First-principles data

| compound | space group | case | functional | result |
|---|---|---|---|---|
| BaMgGe | Cmcm | - | HSEsol | calculated E_gap 0.2 eV |
| monoclinic WHfTeS3 | Cm | - | rev-vdW-DF2 | D(E) averaged from about 0.4 eV below to about 0.4 eV above E_F 0.499 states/eV per atom |
| MnAl4 | - | (110) film, film thickness ~9 Å, {210}-oriented with respect to the parent cubic axes, Tl in place of the outermost Al | DFT (PBEsol) | average nearest-neighbour interatomic distance 2.651 Å; thickness between the outermost atoms 9.311 Å; substituent–host nearest-neighbor distance in the film 2.968 Å |
| hexagonal Ta3PbS6 | P63/mcm | Sb-on-Ta substitution (site 1 of 2), site fraction 1/12 | DFT (PBEsol) | D(E) averaged from about 0.4 eV below to about 0.4 eV above E_F 0.312 states/eV per atom |